Calculated properties

Crystal, Space group, System, measured, Method, Formation energy from the elements [eV atom⁻¹]
InSiTe3, "R-3, No. 148", -, -, PBE, -0.22
Ni3Be, P4/mmm, no spin, -, r2SCAN, -0.17
Pd2Co, "I4/mcm, No. 140", -, -, PBE, 0.09
TcWNa2O6, "P-1, No. 2", -, -, r²SCAN+U, -2.11
In2Ba3P4, "C2/c, No. 15", -, -, PBE, -0.84
As2S3, P63cm, -, "As2S3 (orpiment, P21/c): formation enthalpy = -91.6 kJ/mol (298.15 K)", r²SCAN+rVV10, -0.15
CuV3Se5, P1, -, -, r²SCAN+rVV10, -0.62
rhodium(III) oxide hydroxide, "Pmn21, No. 31", spin-restricted, -, optB86b-vdW, -0.98